Simulation summary

We ran PBEsol on HSE06 geometries on Tc on Ga's site in InGaZnO4 (P2/m) (Ga and Zn ordered in rows, charge 0, spin 2, about Cs symmetry, nucleus: Tc with 5 O at 2.00 to 2.20 Å, part of the defect and with the most spin) (remark: not checked against measurements) and found that its eQV_zz/h for the technetium-99 nucleus is 12.5 MHz.